Simulation summary

HSE06 hybrid DFT run on HZO (HfZrO4) (space group Pc), defect pair of scandium substituting for hafnium and aluminum substituting for zirconium, polar orthorhombic phase, Hf and Zr in alternate (001) planes, charge -1, spin 1/2, about C1 symmetry, nucleus: Al with 6 O at 1.92 to 2.00 Å, part of the defect, 1.94 Å from the atom with the most spin (remark: this charge is never the stable one; the isotropic part lacks core polarization) finished: principal ²⁷Al hyperfine value (smallest in size) = -23.4 MHz, principal ²⁷Al hyperfine value (middle in size) = -26.3 MHz, principal ²⁷Al hyperfine value (largest in size) = -26.6 MHz
r2SCAN meta-GGA run on near-interface O vacancy with 2 N substituted for 2 O beside it, for amorphous Al2O3 on amorphous InGa3Zn2O8, 0.3 angstroms inside the InGa3Zn2O8 (amorphous) from interface 1 (remark: one site in one model; shallow levels aren't counted; involves a charge at which two N have bonded as N2 or its anion; the defect moves or rebonds away from this site; includes a wider rearrangement of the stack) finished: stable charge with the Fermi level at the VBM of amorphous InGa3Zn2O8 = 6 e
rev-vdW-DF2 run on reaction Rh(cod)(Cp)* + O* → Rh(Cp)* + cyclo[CH(O)CH2CH2CHCHCH2CH2CH]* on Rh(100), cod: 1,5-cyclooctadiene (remark: this method puts whole depositions too far uphill) finished: reaction energy (each species adsorbed separately) = -1.38 eV
rev-vdW-DF2 run on H2 on NH/Ir(111) at a precoverage of 7.8 NH/nm², surface cell area 1.03 nm² (remark: the layer rearranges into a lower form than its reference) finished: net Bader charge on the adsorbate = -0.02 e, work function change on adsorption = 0.05 eV, highest harmonic wavenumber of the adsorbate = 4174 cm-1
r2SCAN+rVV10 run on Si2H6 on the fluorinated anatase TiO2(101) surface, terminal F 5.2 nm⁻², bridging F 5.2 nm⁻², 0.86 intact molecules per nm² (remark: not checked against measurements; at best metastable, as a reacted form is lower in r2SCAN+rVV10) finished: adsorption energy (negative if bound) = -0.29 eV
LAK on r2SCAN geometries run on a-InGaZnO (In:Ga:Zn = 4:1:1), Ga atom (neighbours O at 1.83, 1.84 and 1.91 Å; H at 1.57 Å; nearest metal Ga at 2.98 Å; 1.57 Å from the defect) at an O vacancy with one H 3.5 Å away (charge -1; as H on metal; the missing O was bonded to 2 In and 1 Ga; the metals nearest to the vacant site are In at 1.7 Å, In at 1.8 Å, In at 2.1 Å, In at 3.0 Å and In at 3.6 Å) (remark: such values missed their lab check; a learned potential made the glass; it may ionize in a larger cell; metals trap two of the electrons, and in HSE06 such forms are almost never as stable as charge +1) finished: quadrupole coupling C_Q of ⁷¹Ga = 18.9 MHz, field-gradient asymmetry η = 0.78
LAK with a full core hole on r2SCAN geometries run on a-InGaZnO (In:Ga:Zn = 2:3:1), O atom (of a hydroxyl; neighbours Ga at 1.88 Å (which has 4 O), Ga at 1.95 Å (5 O); H at 1.011 Å; 1.01 Å from the defect) at interstitial H (charge +1; as a hydroxyl; nearest metals Ga at 2.3 Å, Ga at 2.5 Å, Ga at 2.5 Å, Ga at 2.9 Å and Zn at 3.0 Å) (remark: such values missed their lab check; a learned potential made the glass; includes a lasting rearrangement of the glass) finished: shift of the onset of the O K-edge absorption (relative to the same atom without the defect) = 2.14 eV, shift of the centroid of the O K-edge absorption (relative to the same atom without the defect) = 1.55 eV
BEEF-vdW on rev-vdW-DF2 geometries run on Cu(110) (clean surface), ordered monolayer of the carboxylic acid C19H38O2 (R-COOH → RCOO* + ½ H2, R = octadecyl), packing density 4.46 molecules/nm², 2 per supercell (remark: this kind of calculation missed its lab check; such changes were mostly too negative; a thicker slab binds a little more weakly) finished: change in work function on coating = -0.16 eV
ωB97M-V/C-PCM//B3LYP-D4 run on acid hydrolysis of the Si-O bond in the silicon oxynitride cluster model Si(OH)3-OSi(NH2)3 by aqueous H3O⁺, 3 extra explicit H2O, [etchant] = 1 M, associative pathway (remark: this method missed its lab check) finished: Gibbs energy barrier at 25 °C (largest rise from the reactants or any minimum reached first) = 104.1 kJ/mol, log10 of the Eyring rate per bond in s⁻¹ (25 °C, 1 mol/L of etchant) = -5.4
rev-vdW-DF2 run on α-cristobalite SiO2(101) surface with 4.9 single silanol groups per nm², band of the skeletal bend at C bonded to three C and Hf (mixed with the C-C stretch of CH3 bonded to C; the higher in wavenumber of 2 such; 2 modes per cell) at the reacting site after the step O-H* + Hf(MeCp)2Me(OMe) → O-Hf(MeCp)Me(OMe)* + MeCpH, cell area 1.6 nm² (remark: such values missed their lab check in r2SCAN+rVV10; the product may have lower forms) finished: harmonic wavenumber (intensity-weighted mean) = 621 cm-1
HSE06 hybrid DFT run on beta-silicon carbide, manganese substituting for silicon, total magnetization (μB): 2 for q = +1, 3 for q = 0 (remark: such energies were too low in their lab check) finished: vertical emission energy if radiative (electron capture at charge +1) = 0.69 eV, vertical photoionization energy (electron release from charge 0) = 1.43 eV, vertical emission energy if radiative (hole capture at charge 0) = 0.79 eV, vertical photoionization energy (hole release from charge +1) = 1.54 eV
r2SCAN meta-GGA run on amorphous In-Ga oxide (In:Ga = 1:2), O atom (bonded to 1 In and 2 Ga at 1.82 to 2.15 Å), defect-free, quenched sample 4 (remark: such values missed their lab check; a learned potential made the glass) finished: quadrupole coupling C_Q of ¹⁷O = 4.89 MHz, field-gradient asymmetry η = 0.36
optB88-vdW//rev-vdW-DF2 run on atomic I adsorbed on Ru/Si-terminated CsCl-type RuSi(110) precovered with 16.5 Ru per nm², surface cell area 0.97 nm² (remark: the same calculation in rev-vdW-DF2 missed its lab check on clean surfaces; the program warned about an electronic state) finished: adsorption energy (negative if bound) = -3.63 eV, change in adsorption energy from the clean surface (positive if weaker) = -0.96 eV
RPBE run on diffusion of Hf along the (10-12)[1-210] symmetric tilt GB in hcp Ru (remark: the same calculation in r2SCAN missed its lab check) finished: energy of the substitutional Hf above the most stable state of Hf there = 0.00 eV, energy of the pair of substitutional Hf and a vacancy on Ru sites above the most stable state of Hf there = 1.19 eV
harmonic transition-state theory on r2SCAN+rVV10//rev-vdW-DF2 run on reaction Co(iPr-dad)* → Co* + iPr-dad* on Co/Si-terminated CoSi2(110), iPr-dad: 1,4-diisopropyl-1,4-diazabutadiene (remark: the same calculation in rev-vdW-DF2 missed its lab check on barriers; no saddle was found on the path) finished: log10 of the forward rate constant in s⁻¹ (200 °C) = 6.9, log10 of the forward rate constant in s⁻¹ (300 °C) = 8.2, log10 of the forward rate constant in s⁻¹ (400 °C) = 9.0, log10 of the backward rate constant in s⁻¹ (300 °C, per site at unit coverages) = 5.0
r2SCAN meta-GGA run on amorphous InGaO_x (In/Ga = 2/1), O atom (bonded to 4 In at 2.15 to 2.32 Å), defect-free, melt-quenched sample 8 (remark: such values missed their lab check; a learned potential made the glass) finished: quadrupole coupling C_Q of ¹⁷O = -2.91 MHz, field-gradient asymmetry η = 0.37
G0W0@ωB97X-D3(BJ)//ωB97X-D3(BJ) run on gaseous W(OH), name: hydroxotungsten (remark: not checked against measurements; a ground state's spin is unsure) finished: binding energy of occupied level 1 (counted from the highest, with levels of like energy grouped) = 6.8 eV, binding energy of occupied level 2 (counted from the highest, with levels of like energy grouped) = 8.3 eV, binding energy of occupied level 3 (counted from the highest, with levels of like energy grouped) = 8.4 eV, binding energy of occupied level 4 (counted from the highest, with levels of like energy grouped) = 13.1 eV, binding energy of occupied level 5 (counted from the highest, with levels of like energy grouped) = 13.6 eV, binding energy of occupied level 6 (counted from the highest, with levels of like energy grouped) = 13.8 eV
r2SCAN meta-GGA run on amorphous GaZnO_x (Ga/Zn = 2/1), O atom (bonded to 2 Ga and 1 Zn; 2.82 Å from the defect) at an O vacancy (charge 0; the missing O was bonded to 2 Ga and 1 Zn; nearest metals Ga at 1.4 Å, Ga at 1.5 Å, Zn at 2.1 Å, Zn at 3.1 Å and Ga at 3.1 Å) (remark: such values missed their lab check; a learned potential made the glass) finished: quadrupole coupling C_Q of ¹⁷O = 6.10 MHz, field-gradient asymmetry η = 0.17
rev-vdW-DF2 run on SiH3 adsorbed on Si-terminated PtSi(011) (axes b < a < c) precovered with 4.4 PF3 per nm², surface cell area 1.58 nm² (remark: this method missed its lab check on clean surfaces; the layer rearranges into a lower form than its reference; an adsorbed state may be short-lived; the search may have missed a lower arrangement of the layer) finished: formation energy (against SiH4(g) and H2(g)) = -0.82 eV, change in adsorption energy from the clean surface (positive if weaker) = 0.08 eV
r2SCAN meta-GGA run on amorphous In-Ga-Zn oxide (In:Ga:Zn = 3:1:1), In atom (bonded to 5 O at 2.10 to 2.26 Å), defect-free, quenched sample 7 (remark: such values missed their lab check, which had only other elements; a learned potential made the glass) finished: quadrupole coupling C_Q of ¹¹⁵In = -252 MHz, field-gradient asymmetry η = 0.45
r2SCAN ΔSCF run on a-InGaZnO (In:Ga:Zn = 2:1:2), nearest metal to an H on metal at an O vacancy holding one H (charge +1) (remark: not checked against measurements; a learned potential made the glass; without the cell's charged background, about 0.2 eV higher per unit of positive charge; some sites include a lasting rearrangement of the glass) finished: core-level Ga 2p binding-energy shift (relative to its element's mean in the defect-free film, mean over 9 sites where that is Ga) = 0.33 eV, core-level Ga 2p binding-energy shift (relative to its element's mean in the defect-free film, lowest of 9 sites where that is Ga) = 0.14 eV, core-level Ga 2p binding-energy shift (relative to its element's mean in the defect-free film, highest of 9 sites where that is Ga) = 0.49 eV, core-level In 3d binding-energy shift (relative to its element's mean in the defect-free film, mean over 4 sites where that is In) = 0.09 eV, core-level In 3d binding-energy shift (relative to its element's mean in the defect-free film, lowest of 4 sites where that is In) = -0.12 eV, core-level In 3d binding-energy shift (relative to its element's mean in the defect-free film, highest of 4 sites where that is In) = 0.32 eV
r2SCAN meta-GGA run on indium(III) phosphide (InP), defect pair of nitrogen substituting for phosphorus and beryllium substituting for indium, most favourable atomic arrangement for each defect charge finished: lowest principal value of the elastic dipole (positive if it expands the crystal) (charge +2, Fermi level at the valence band top) = 2.8 eV, middle principal value of the elastic dipole (positive if it expands the crystal) (charge +2, Fermi level at the valence band top) = 6.1 eV, highest principal value of the elastic dipole (positive if it expands the crystal) (charge +2, Fermi level at the valence band top) = 10.6 eV
PBEsol on HSE06 geometries run on gallium(III) nitride (GaN), palladium substituting for gallium, charge +1, spin 1, about C3v symmetry, nucleus: Ga with 4 N at 1.93 to 1.94 Å, 3.24 Å from the atom with the most spin, mean of 6 alike finished: quadrupole coupling eQVzz/h of ⁶⁹Ga = 7.06 MHz, net spin on the atom (in its Voronoi cell) = 0.009 electrons
optB88-vdW//rev-vdW-DF2 run on reaction 2 Co(EtCp)2(g) + SiHCl3(g) → Co2Si(s) + 11/3 cyclo[C(CHCH3)CHCHCHCH](g) + 7/6 C2H4(g) + 3 HCl(g) (remark: this method missed its lab check, putting depositions too far uphill) finished: electronic reaction energy = 5.04 eV, reaction free energy with each gas at 1 bar (200 °C) = 0.95 eV, reaction free energy with each gas at 1 bar (300 °C) = 0.20 eV, reaction free energy with each gas at 1 bar (400 °C) = -0.56 eV